Simulation summary

slab of Si(110) whose top-layer atoms are each capped with one H, etch step Cl2(g) → Cl (on a further Si) + Cl (on the site's own Si and its neighbour H), with the surface's Si-H (the named bond) parted (the first reaction of Cl2 near the Si-H end group's bond of (*Si)(*SiH)2SiH), supercell cross-section 1.25 nm²
functional: RPBE//r2SCAN+rVV10
remark: not checked against measurements
E_ads of the reactant (negative if bound): 0.02 eV
energy of reaction (infinitely separated reactants to product): 0.07 eV

amorphous SiO2 with 4.1 F per nm², etch step (*O)2SiF2 + FNO(g) → (*O)SiF3 + *ONO (FNO breaking the Si-O back bond), at the Si that starts bonded to F at 1.56, F at 1.58, O at 1.60 and O at 1.61 Å, whose 1.61 Å bond breaks, 1.45 nm² cell
functional: r2SCAN+rVV10
remark: not checked against measurements; one patch of a glass that a learned potential made; one site of one small amorphous model; the surface is metastable, as it has a lower form
E_ads of the reactant (negative if bound): -0.36 eV
energy of reaction (infinitely separated reactants to product): -0.17 eV
net energy change from non-interacting reactants to product at the preferred site among those tested: -0.23 eV